Calculated properties

compound	system	theory	remark	result
(101) face of α-cristobalite (SiO₂) bearing 4.9 single silanols (≡Si–OH) per square nanometre	reaction O-GeH3* + H2O → O-GeH2(OH)* + H2 (co-reactant's ligand exchange; following O-H* + Ge2H6 → O-GeH3* + GeH4; the grafted Ge is bonded to one O of the surface; GeH3 = germyl), simulation cell of area 1.63 nm²	HSE06-D3(BJ)//r2SCAN+rVV10	not checked against measurements	adsorption energy before reaction (negative if bound) -0.69 eV; reaction energy (from the separated reactants to the separated products) -0.49 eV; reaction energy (from the separated reactants to the adsorbed products, before desorption) -0.60 eV; desorption energy of the gaseous product 0.11 eV
clean Si(001)-2×1 with +1.5% in-plane biaxial strain	reaction Ge2H6(g) → GeH3* + GeH3* (dissociative adsorption; the two halves go to facing atoms of two dimer rows) at whichever two nearby dimer atoms give the lowest path (bare Si and bare Si), surface supercell of 2.44 nm²	RPBE//r2SCAN+rVV10	not checked against measurements	adsorption energy before reaction (negative if bound) -0.02 eV